Simulation summary

wurtzite boron nitride, +0.75% shear, axes [11-20] and [0001] by WC -> electron effective mass 0.41 m_e
Ta2Mo3 [R-3m] by PBE+rVV10L -> formation energy -0.2 eV/atom
Ru<sub>2</sub>GeSi [P4/mmm] by PBEsol -> lattice constant a 2.950 Å, lattice constant c 5.933 Å, density 9.738 g/cm³, mean distance to the nearest neighbour 2.545 Å
InAuAgSn intermetallic [P3m1] by PBE -> volume 23 Å³/atom